First-principles data

When AlFeMnMo(110) (space group F-43m, No. 216) (8.2 Å thick film) is calculated with rMS-RPBEl (remark: doubtful: it includes the strain energy of another functional's geometry), the surface energy σ is 2.6 J/m2. We ran PET-OMat-S (machine-learned potential) on CoBaTe2O8(100) (space group C2/m, No. 12) (8.4 Å thick film) and found that its surface energy σ is 0.6 J/m2. When AlW4Ta5(110) (space group P4/mmm, No. 123) (6.9 Å thick film) is calculated with DFT (PBEsol), the surface energy σ is 3.0 J/m2. We ran DFT (r2SCAN) on CoLaBN(100) (space group P4/nmm, No. 129) (5.5 Å thick film) and found that its surface energy σ is 2.0 J/m2. We ran HSE12s on TaMgGe(001) (space group P4/nmm, No. 129) (14.0 Å thick film) (remark: doubtful: it includes the strain energy of another functional's geometry) and found that its surface energy σ is 0.9 J/m2. When CoRh2Ru(11-20) (space group R-3m, No. 166) (6.6 Å thick film) is calculated with MACE-MPA-0 (machine-learned potential), the surface energy σ is 2.4 J/m2. We ran DFT (r2SCAN) on ZrCa2O4(100) (space group Pbam, No. 55) (5.7 Å thick film) and found that its surface energy σ is 1.6 J/m2. We ran DFT (LDA) on GaNiTi4N2(11-20) (space group P-6m2, No. 187) (5.9 Å thick film) (remark: doubtful: it includes the strain energy of another functional's geometry) and found that its surface energy σ is 2.4 J/m2. When Sn2IrRhCa(100) (space group P4/nmm, No. 129) (8.8 Å thick film) is calculated with DFT (r2SCAN), the surface energy σ is 1.1 J/m2. We ran PET-OMAD-S (machine-learned potential) on Zr2Sb(100) (space group I4/mmm, No. 139) (4.1 Å thick film) and found that its surface energy σ is 1.5 J/m2. When the (010) surface of GaAlNSb (space group Cc) (3.7 Å film) is calculated with DFT (LDA) (remark: doubtful: it includes the strain energy of another functional's geometry), the surface energy σ is 0.4 J/m2. When CuAg2Co2(001) (space group C2/m, No. 12) (11.0 Å thick film) is calculated with HSE12s (remark: doubtful: it includes the strain energy of another functional's geometry), the surface energy σ is 1.0 J/m2.